Computed values

1. TlNi4S4 (space group No. 65): DFT-PBE density 5.11 g/cm³, energy above competing phases 50 meV/atom, cohesive energy 4.03 eV/atom, states at Fermi level 1.04 per eV per atom
2. Zr2C (space group Pa-3): DFT-PBE density 6.64 g/cm³, energy above competing phases 341 meV/atom, cohesive energy 7.07 eV/atom, states at Fermi level 0.91 per eV per atom